1. ditungsten trinitride, C atom occupying a N lattice site (C_N) (3-fold site) in a sheet, 1 in 21: LDA electronic DOS in a window of about ±0.4 eV centered on the Fermi energy 0.418 states/eV per atom